Computed values

r2SCAN gives Al1 As1 In1 Sb1 (Pmm2) a computed maximum bandgap in the neighbourhood of the Fermi energy of 0.418 eV and a computed gap between the highest occupied and lowest unoccupied levels of 0.418 eV. rVV10 predicts that a sheet of ThTe2I2 (C2/m) (2 layers) has a VBM depth below vacuum of 5.53 eV. LDA gives C6 Cr1 Ta3 V2 (P-6) a cell volume per atom of 10.5 Å³ per atom. PBE gives the (111) surface of L12 LaPd3 (Pm-3m) (4.8 Å film) a computed band gap of 0.00 eV. As measured, bulk LaPd3 (Pm-3m) has a band gap of 0 eV (a metal, no gap). PBE predicts that a (100)-oriented ordered W0.6Mo0.4 surface (C2/m) (7.0 Å film) has an electron work function of 3.67 eV. rev-vdW-DF2 predicts that the (110) surface of WGeSi (I4mm) (11.5 Å film) has an electron work function of 4.56 eV. PBE gives a Ge dopant on a Sb site in As1 B2 Sb1 (R3m) (1 in 7) an a-axis lattice constant of 3.544 angstrom, a c-axis lattice parameter of 17.50 angstrom, an average distance from the dopant site to its 4 nearest neighbors of 2.103 angstrom and an atomic volume change ΔΩ/Ω0 of -2.156 %. PBEsol predicts that Ge4 Nb1 Ti1 (F222) has a ΔHf of -0.48 eV/atom.